DFT results

Crystal & Space group & Functional & Mean sound velocity (Debye average) [km s⁻¹] & max. P-wave velocity V_P over all directions [km s⁻¹] & Lowest elastic wave velocity along any direction [km s⁻¹] & Longitudinal acoustic impedance of the polycrystalline aggregate [MRayl] & Cahill's glass limit of the phonon thermal conductivity at 300 K [W/(m K)] \\
\hline
Cs2CuNbTe4 & Pca21 & r²SCAN & 1.29 & 2.26 & 0.95 & 10.0 & 0.21 \\
MgAl10O16 & R3m & r²SCAN & 6.12 & 10.91 & 4.33 & 36.2 & 1.68 \\
BP & R3m & r2SCAN+rVV10 & 8.35 & 12.51 & 7.01 & 34.7 & 1.65 \\
MgO & Fm-3m & r²SCAN & 6.73 & 10.22 & 5.49 & 35.4 & 1.73 \\
ZnGaGeN3 & P21 & r²SCAN & 4.63 & 8.03 & 3.81 & 45.0 & 1.35 \\
PbBi6O12 & P-1 & r²SCAN & 2.09 & 3.94 & 1.50 & 32.9 & 0.62 \\
PtSiS & Pca21 & r²SCAN & 3.57 & 6.23 & 2.87 & 48.9 & 0.93 \\
Sc25Pt4Au21Sn21Sb4 & R3m & r2SCAN+rVV10 & 2.69 & 4.61 & 2.10 & 40.0 & 0.62 \\
AgScS2 & P3m1 & r2SCAN+rVV10 & 2.16 & 5.43 & 1.22 & 21.0 & 0.60 \\